Computed values

EV93 run on TbZn₃ (No. 62), (001) surface plane, slab thickness = 4.9 Å finished: magnetic moment = 1.53 Bohr magnetons per atom
r²SCAN run on FeGeRh₂, (100) slab, thickness: approx. 8 Å, indexing: ordered cell finished: magnetic moment = 1.06 Bohr magnetons per atom
mBEEF run on BaFMnP (No. 129) finished: magnetic moment = 1.22 Bohr magnetons per atom
r²SCAN run on Fe₂Ge₂Th (No. 139), (101) surface plane, slab thickness = 3.8 Å finished: magnetic moment = 0.95 Bohr magnetons per atom
r²SCAN run on AuRbTe₃U (No. 63) finished: magnetic moment = 0.33 Bohr magnetons per atom
HSE06 run on FeIr₂Rh (No. 25), (110) surface plane, slab thickness = 8.7 Å (remark: not the ground state) finished: magnetic moment = 0.95 Bohr magnetons per atom
r²SCAN run on CrPd4Au4 (I4/mmm), (100) surface, 8.4 Å film (remark: not the ground state) finished: magnetic moment = 0.42 Bohr magnetons per atom
PBEsol+U run on NiTaO4 (I41md) finished: magnetic moment = 0.17 Bohr magnetons per atom
HSEsol run on TaFe2Pt (I-4m2), (100) surface, 5.6 Å film finished: magnetic moment = 1.30 Bohr magnetons per atom
PBEsol run on GdPtSi (I41md), (110) surface, 11.6 Å film finished: magnetic moment = 2.36 Bohr magnetons per atom
PBEsol run on Co₇Nb₂ (No. 12) finished: magnetic moment = 0.64 Bohr magnetons per atom
r²SCAN run on Al₂IrV (No. 225) finished: magnetic moment = 0.71 Bohr magnetons per atom
PBEsol run on Ni₄Zn (No. 87) finished: magnetic moment = 0.25 Bohr magnetons per atom
HISS run on KNa₂NiO₂ (No. 139) finished: magnetic moment = 0.17 Bohr magnetons per atom
PBEsol run on Fe4Pd4Ni5, (100) film, about 9 Å thick (on the ordered crystal's own axes), with Mn for the outermost Fe finished: magnetic moment = 1.36 Bohr magnetons per atom
HSE06 run on FeMnNi₃Pd₂Pt (No. 6) (remark: doubtful: the cell isn't fully relaxed) finished: magnetic moment = 1.40 Bohr magnetons per atom
AM05 run on Co₂Pt, (110) slab, slab thickness ca. 7 Å, Miller indices {100} referred to the underlying cubic lattice finished: magnetic moment = 1.30 Bohr magnetons per atom
r²SCAN run on Au₃V (No. 194) (remark: not the ground state) finished: magnetic moment = 0.77 Bohr magnetons per atom
HSE06 run on CoCuO3 (R-3), (11-20) surface, 9.7 Å film finished: magnetic moment = 0.30 Bohr magnetons per atom
HISS run on NdY3S6 (P21/m) finished: magnetic moment = 0.30 Bohr magnetons per atom
r²SCAN run on CrH₆K₃ (No. 225), (110) surface plane, slab thickness = 8.9 Å finished: magnetic moment = 0.30 Bohr magnetons per atom
PBEsol run on PuSb2 (Cmce), (110) surface, 6.5 Å film finished: magnetic moment = 1.68 Bohr magnetons per atom
HSE06 run on CoHfInNi (No. 216), (110) surface plane, slab thickness = 8.7 Å finished: magnetic moment = 0.29 Bohr magnetons per atom
r²SCAN run on FeIrTi₂ (No. 225), (110) surface plane, slab thickness = 6.4 Å (remark: doubtful) finished: magnetic moment = 0.18 Bohr magnetons per atom
HISS run on BaIrO₆Sb (No. 149), (112̄0) surface plane, slab thickness = 8.0 Å finished: magnetic moment = 0.07 Bohr magnetons per atom
r²SCAN+SOC run on Al₃Dy (No. 221) finished: magnetic moment = 1.17 Bohr magnetons per atom
HSE06 run on Co₃Ni₂Pt (No. 156), (112̄0) surface plane, slab thickness = 3.8 Å finished: magnetic moment = 1.44 Bohr magnetons per atom
r²SCAN+D3(BJ)-ATM run on Al₂O₅V (No. 63), (001) surface plane, slab thickness = 14.3 Å finished: magnetic moment = 0.12 Bohr magnetons per atom
r²SCAN run on Mn₂ZnZr₃ (No. 123), (110) surface plane, slab thickness = 9.0 Å finished: magnetic moment = 0.44 Bohr magnetons per atom
HSE06 run on Co₅Pt₂ (No. 12), (100) surface plane, slab thickness = 8.0 Å finished: magnetic moment = 1.64 Bohr magnetons per atom
HSE06 run on GeMnSc (No. 129), (001) surface plane, slab thickness = 20.2 Å finished: magnetic moment = 1.26 Bohr magnetons per atom
r²SCAN run on GaMnV (No. 107), (100) surface plane, slab thickness = 11.8 Å (remark: doubtful) finished: magnetic moment = 0.26 Bohr magnetons per atom